* Ta$_{3}$Nb$_{4}$ [I4/mmm, #139]: HSEsol (remark: without LO-TO splitting) top optical phonon 207 cm⁻¹
* SiGeCl$_{4}$ [Pmn2$_{1}$, #31]: PET-MAD-S 1.6+D3(BJ) (machine-learned potential) highest zone-centre vibration of the computed cell 605.0 cm⁻¹, energy of mixing from SiCl2 and GeCl2 in the Pnma structure 1.661 meV/atom
* Al3B2As5 [Imm2]: TPSS calculated band gap 0.78 eV
* magnesium metagermanate [P2$_{1}$/m, #11], +3.6% biaxial (001) strain at constant perpendicular cell length: rVV10 energy relative to the unstrained cell 25.48 meV/atom, mean in-plane stress, positive in tension 8.434 GPa